{"formula": "pristine Mo(110)", "case": "band of the bend of SiH bonded to three Mo (the higher in wavenumber of 2 such; one mode per cell) at the reacting site after the step SiH4 → SiH3* + H*, 1.1 nm² surface cell", "xc": "rev-vdW-DF2", "remark": "not checked against measurements; the product may have lower forms", "I_IR per cell (E ⊥ surface) [km/mol]": 0.0}
{"formula": "bare Si(100), with buckled dimers (p(2×2))", "case": "band of the antisymmetric deformation of CH3 bonded to N (mixed with the bend of CH bonded to two C and Hf; 12 modes per cell) at the reacting site after the step HfCp(NMe2)3 → Hf(C5H5)(NMe2)2* + NMe2*, 1.2 nm² cell", "xc": "PBEsol", "remark": "not checked against measurements; the product may have lower forms", "I_IR per cell (E ⊥ surface) [km/mol]": 11}
{"formula": "OH-terminated α-cristobalite SiO₂(101) with 4.9 single Si-OH groups per nm²", "case": "band of the C-O stretch of O bonded to C and Hf (mixed with the rock of CH3 bonded to C; the lower in wavenumber of 2 such; 2 modes per cell) at the reacting site after the step O-H* + Hf(OiPr)4 → O-Hf(OiPr)3* + iPrOH, 1.6 nm² surface cell", "xc": "r²SCAN+rVV10", "remark": "not checked against measurements; the product may have lower forms", "I_IR per cell (E ⊥ surface) [km/mol]": 170}
{"formula": "amorphous InGaZnO₄ with a surface OH density of 6.9 nm⁻²", "case": "band of the Si-H stretch of SiH2 bonded to two O (the lower in wavenumber of 2 such; one mode per cell) at the reacting site after the step O-H* + O-SiH3* → (O)2SiH2* + H2 (earlier: SiH3(NiPr2) binds at O-H and loses NiPr2 as HNiPr2), 1.2 nm² surface cell", "xc": "rev-vdW-DF2", "remark": "not checked against measurements; one small patch, and a learned potential made the glass; the product may have lower forms", "I_IR per cell (E ⊥ surface) [km/mol]": 12}
{"formula": "bare Ru(0001)", "case": "band of the skeletal bend at CH bonded to two C and two Ru (mixed with the skeletal bend at CH bonded to two C and Ru; Ru-C stretch of CH bonded to two C and Ru; one mode per cell) at the reacting site before the step C5H5* → C5H4* + H* (earlier: Cp is adsorbed alone), 1.0 nm² cell", "xc": "r²SCAN+rVV10", "remark": "not checked against measurements", "I_IR per cell (E ⊥ surface) [km/mol]": 0.0}
{"formula": "hydroxylated monoclinic HfO₂(001) slab carrying 7.6 bridging OH groups per square nanometer", "case": "band of the O-H stretch of OH bonded to two Hf and Mo (one mode per cell) at the reacting site after the step O-H* + MoO2Cl2 → O-MoO2Cl* + HCl, 1.1 nm² surface cell", "xc": "PBEsol", "remark": "not checked against measurements; the product may have lower forms; rough, from few k-points", "in-plane infrared intensity I_x + I_y per cell [km/mol]": 170}
{"formula": "cubic (zinc-blende) ZnS(110) with H₂S adsorbed two-thirds molecularly and one-third dissociatively as SH and H, at one molecule per surface Zn site", "case": "band of the S-H stretch of weakly hydrogen-bonded SH2 bonded to Zn (the higher in wavenumber of 2 such; one mode per cell) at the reacting site after the step S-H* + MoO2Cl2 → S-MoO2Cl* + HCl, 1.2 nm² surface cell", "xc": "PBEsol", "remark": "not checked against measurements; the product may have lower forms", "I_IR per cell (E ⊥ surface) [km/mol]": 8.0}
{"formula": "β-Si3N4(0001) with 6.0 NH2 and 6.0 NH per nm²", "case": "band of the rock of NH2 bonded to Si (2 modes per cell) at the reacting site before the step N-HfCl(NH2)2* + NH3 → N-Hf(NH2)3* + HCl (earlier: HfCl4 binds at N-H and loses Cl as HCl, then NH3 replaces the grafted group's Cl with NH2, releasing HCl (twice)), 1.5 nm² cell", "xc": "PBEsol", "remark": "not checked against measurements", "I_IR per cell (E ⊥ surface) [km/mol]": 4.2}
{"formula": "hydroxylated (1-102) surface of α-Al₂O₃ at OH coverages of 4.1 nm⁻² (terminal) and 4.1 nm⁻² (bridging)", "case": "band of the antisymmetric Si-C stretch of CH3 bonded to Si (mixed with the rock of CH3 bonded to Si; one mode per cell) at the reacting site after the step O-H* + SiMe3(NMe2) → O-SiMe3* + HNMe2, 1.2 nm² surface cell", "xc": "PBEsol", "remark": "not checked against measurements; the product may have lower forms; rough, from few k-points", "in-plane infrared intensity I_x + I_y per cell [km/mol]": 0.4}
{"formula": "bare Ir(111)", "case": "band of the symmetric C-H stretch of CH3 bonded to Pt (3 modes per cell) at the reacting site after the step Pt(MeCp)Me3 → C9H15Pt* + H* (Pt(MeCp)Me3 dissociates at a C-H bond of the ring's methyl), 1.0 nm² cell", "xc": "rev-vdW-DF2", "remark": "not checked against measurements; the product may have lower forms", "I_IR per cell (E ⊥ surface) [km/mol]": 22}
{"formula": "2×1 Si₀.₅Ge₀.₅(001) with an adlayer of hydrogen everywhere but the reacting site", "case": "band of the rock of SiH3 bonded to Si (mixed with the motion of the slab's own bonds; 4 modes per cell) at the reacting site after the step Si2H6(g) → SiH3* + SiH3* (at the two atoms of one dimer (bare Si and bare Si)), 2.5 nm² surface cell", "xc": "PBEsol", "remark": "not checked against measurements; the product may have lower forms", "I_IR per cell (E ⊥ surface) [km/mol]": 0.8}
{"formula": "MgO(111) with a bridging OH density of 13.1 nm⁻²", "case": "band of the rock of CH3 bonded to N (mixed with the antisymmetric N-C stretch of CH3 bonded to N; the 3rd highest in wavenumber of 3 such; 6 modes per cell) at the reacting site after the step O-H* + Hf(NMe2)4 → O-Hf(NMe2)3* + HNMe2, 0.9 nm² surface cell", "xc": "PBEsol", "remark": "not checked against measurements; the product may have lower forms; rough, from few k-points", "in-plane infrared intensity I_x + I_y per cell [km/mol]": 9.2}